Calculated properties

## zinc-blende GaAs (space group F-43m)
r2SCAN results
electron effective mass: 0.05 m_e
experimental value: electron mass 0.067 m_e (bulk)

## GaBSb₂ (space group R3m), (112̄0) facet, 4.0 Å film
PBE results
electron affinity: 4.1 eV

## wurtzite tin carbide (space group P6₃mc), (101̄0) facet, 15.4 Å film, hydrogen-capped
r2SCAN results
ionization potential: 4.6 eV

## SnGeSb₄Te₈ (space group Cm), two-dimensional (2D) nanosheet, 1 layer
r²SCAN+rVV10 results
remark: doubtful
ionization potential: 4.7 eV

## Cd2HgS3 (space group P3m1), neutral S vacancy (site 1 of 6), 36-atom cell
PBE results
computed widest gap near the Fermi level: 1.052 eV
computed gap between filled and empty levels: 1.052 eV

## Al₂SeS, point defect Sb(Se) in a sheet, 1 in 9
PBE results
substitution energy: 2.8 eV

## silica (SiO₂) (space group Pna2₁), (010) facet, 14.3 Å film
PBE results
electron affinity: 4.3 eV
experimental value: SiO2 (phase not stated): electron affinity 0.9 eV

## Sr2ZrSnO6 (space group P4/mbm), (100) surface, 8.7 Å film
PBE results
electron affinity: 3.7 eV